Calculated properties

Ca2Au2Pb (P4/mbm) | DFT-r2SCAN | interband ε_2 at 3 eV 6.0 | interband ε_2 at 5 eV 4.2
PdSn3 (Cmce) | DFT-r2SCAN | interband ε_2 at 3 eV 15 | interband ε_2 at 5 eV 5.5
ZrNiP2 (Pnma) | DFT-r2SCAN | interband ε_2 at 0.5 eV 50 | interband ε_2 at 0.75 eV 42 | interband ε_2 at 1 eV 28 | interband ε_2 at 1.25 eV 22 | interband ε_2 at 1.5 eV 20 | interband ε_2 at 2 eV 18
Sc3ZnC2 (P63/mmc) | DFT-r2SCAN | interband ε_2 at 0.5 eV 7.3 | interband ε_2 at 0.75 eV 13 | interband ε_2 at 1 eV 18 | interband ε_2 at 1.25 eV 33 | interband ε_2 at 1.5 eV 23 | interband ε_2 at 2 eV 17
Li3NdBi2 (P-3m1) | DFT-r2SCAN | interband ε_2 at 3 eV 14 | interband ε_2 at 5 eV 9.4
ScRh2Si (I4/mmm) | DFT-r2SCAN | interband ε_2 at 0.5 eV 13 | interband ε_2 at 0.75 eV 10 | interband ε_2 at 1 eV 11 | interband ε_2 at 1.25 eV 13 | interband ε_2 at 1.5 eV 14 | interband ε_2 at 2 eV 14
La2Al7 (P-3m1) | DFT-r2SCAN | interband ε_2 at 3 eV 18 | interband ε_2 at 5 eV 5.6
YFe4B (P6/mmm) | DFT-r2SCAN | interband ε_2 at 3 eV 14 | interband ε_2 at 5 eV 6.4
NiAsTe (Pmn21) | DFT-r2SCAN | interband ε_2 at 0.5 eV 42 | interband ε_2 at 0.75 eV 25 | interband ε_2 at 1 eV 25 | interband ε_2 at 1.25 eV 22 | interband ε_2 at 1.5 eV 23 | interband ε_2 at 2 eV 26
CeCd3 (Fm-3m) | DFT-r2SCAN | interband ε_2 at 0.5 eV 18 | interband ε_2 at 0.75 eV 21 | interband ε_2 at 1 eV 32 | interband ε_2 at 1.25 eV 30 | interband ε_2 at 1.5 eV 25 | interband ε_2 at 2 eV 19
LaMnRuC2 (I-4m2) | DFT-r2SCAN | interband ε_2 at 0.5 eV 17 | interband ε_2 at 0.75 eV 20 | interband ε_2 at 1 eV 29 | interband ε_2 at 1.25 eV 28 | interband ε_2 at 1.5 eV 25 | interband ε_2 at 2 eV 18
Ti2WC3 (C2/m) | DFT-r2SCAN | interband ε_2 at 3 eV 15 | interband ε_2 at 5 eV 11
Tm3Cu4Ge4 (Immm) | DFT-r2SCAN | interband ε_2 at 0.5 eV 38 | interband ε_2 at 0.75 eV 22 | interband ε_2 at 1 eV 14 | interband ε_2 at 1.25 eV 14 | interband ε_2 at 1.5 eV 14 | interband ε_2 at 2 eV 18
Ti3Ga2N (P4132) | DFT-r2SCAN | interband ε_2 at 3 eV 14 | interband ε_2 at 5 eV 13
Sr2NiGa3Ge4 (P-4m2) | DFT-r2SCAN | interband ε_2 at 0.5 eV 73 | interband ε_2 at 0.75 eV 46 | interband ε_2 at 1 eV 30 | interband ε_2 at 1.25 eV 22 | interband ε_2 at 1.5 eV 22 | interband ε_2 at 2 eV 17
MgCuAl3 (Pnma) | DFT-r2SCAN | interband ε_2 at 0.5 eV 70 | interband ε_2 at 0.75 eV 65 | interband ε_2 at 1 eV 62 | interband ε_2 at 1.25 eV 62 | interband ε_2 at 1.5 eV 50 | interband ε_2 at 2 eV 41
CaIr4Si3 (P4/mmm) | DFT-r2SCAN | interband ε_2 at 3 eV 12 | interband ε_2 at 5 eV 8.2
Th2RhB10 (Pbam) | DFT-r2SCAN | interband ε_2 at 3 eV 10 | interband ε_2 at 5 eV 11
YPd3Si (P4mm) | DFT-r2SCAN | interband ε_2 at 3 eV 10 | interband ε_2 at 5 eV 5.1
Y3Zn8 (Immm) | DFT-r2SCAN | interband ε_2 at 0.5 eV 76 | interband ε_2 at 0.75 eV 33 | interband ε_2 at 1 eV 24 | interband ε_2 at 1.25 eV 22 | interband ε_2 at 1.5 eV 14 | interband ε_2 at 2 eV 7.6
Sc3NbAl8 (R3m) | DFT-r2SCAN | interband ε_2 at 3 eV 16 | interband ε_2 at 5 eV 12
Ru2GaAl (P4/mmm) | DFT-r2SCAN | interband ε_2 at 0.5 eV 54 | interband ε_2 at 0.75 eV 12 | interband ε_2 at 1 eV 5.1 | interband ε_2 at 1.25 eV 2.8 | interband ε_2 at 1.5 eV 1.8 | interband ε_2 at 2 eV 2.9
TaAu3 (P-6m2) | DFT-r2SCAN | interband ε_2 at 3 eV 8.7 | interband ε_2 at 5 eV 7.7
Sc5TiP6 (C2/m) | DFT-r2SCAN | interband ε_2 at 0.5 eV 8.3 | interband ε_2 at 0.75 eV 8.9 | interband ε_2 at 1 eV 11 | interband ε_2 at 1.25 eV 11 | interband ε_2 at 1.5 eV 11 | interband ε_2 at 2 eV 14
YPd2Zn2 (I4/mmm) | DFT-r2SCAN | interband ε_2 at 0.5 eV 51 | interband ε_2 at 0.75 eV 54 | interband ε_2 at 1 eV 58 | interband ε_2 at 1.25 eV 27 | interband ε_2 at 1.5 eV 17 | interband ε_2 at 2 eV 9.5
MgCu4Al (F-43m) | DFT-r2SCAN | interband ε_2 at 3 eV 12 | interband ε_2 at 5 eV 4.9
Ba3In2Al2 (C2/m) | DFT-r2SCAN | interband ε_2 at 3 eV 8.8 | interband ε_2 at 5 eV 4.7
MgIn5Sn (P4/mmm) | DFT-r2SCAN | interband ε_2 at 0.5 eV 110 | interband ε_2 at 0.75 eV 77 | interband ε_2 at 1 eV 74 | interband ε_2 at 1.25 eV 60 | interband ε_2 at 1.5 eV 49 | interband ε_2 at 2 eV 20
LaPd5In2 (Immm) | DFT-r2SCAN | interband ε_2 at 3 eV 12 | interband ε_2 at 5 eV 6.3
LaNi3Pt2 (P6/mmm) | DFT-r2SCAN | interband ε_2 at 0.5 eV 74 | interband ε_2 at 0.75 eV 50 | interband ε_2 at 1 eV 38 | interband ε_2 at 1.25 eV 32 | interband ε_2 at 1.5 eV 29 | interband ε_2 at 2 eV 23
ordered La3SbTe0.5S1.5 (C2/m) | r2SCAN+rVV10 | interband ε_2 at 3 eV 6.6 | interband ε_2 at 5 eV 7.0
MgRu2Si2 (P4/mbm) | DFT-r2SCAN | interband ε_2 at 3 eV 8.7 | interband ε_2 at 5 eV 7.1